Simulation summary

## m-HfO$_2$, Mg$_{Hf}$-Sc$_{Hf}$ pair, charge 0, spin 1/2, about C1 symmetry, nucleus: Mg with 7 O at 2.00 to 2.44 Å, part of the defect, 2.44 Å from the atom with the most spin
DD-PBE0 on HSE06 geometries results
net spin within the atom's Voronoi cell: 0.002 electrons

## 4H-SiC (P63mc), Mg on Si's site next to interstitial O, 4H polytype, charge -1, spin 1/2, on the quasi-cubic site of Si, about Cs symmetry, nucleus: Si with 4 C at 1.85 to 1.89 Å, 4.46 Å from the atom with the most spin, mean of 2 alike
r²SCAN on HSE06 geometries results
net spin within the atom's Voronoi cell: 0.008 electrons